First-principles data

SnPb4S5(110) surface [C2/m], 7.8 Å thick film | mBEEF | EA 3.59 eV
Sn2Pb3S2Te3(010) surface [Cm], 4.4 Å thick film | hybrid DFT (HSE06) | EA 3.21 eV
Mo2WS6, 2D sheet | TPSS | EA 4.33 eV
KScO2 [P63/mmc], (11-20) surface, 4.8 Å film | DFT (PBEsol) | EA 1.20 eV
Cd5S2Te3 [Imm2], (100) surface, 6.6 Å film | HISS | EA 3.55 eV
LaSbO4(001) surface [C2/c], 4.1 Å thick film | HISS | EA 2.44 eV
Au4Rb3Cs(11-20) surface [R-3m], 11.5 Å thick film | hybrid DFT (HSE06) | EA 2.36 eV
BiPtSe(001) surface [P2_13], 6.4 Å thick film | r2SCAN+SOC | EA 4.42 eV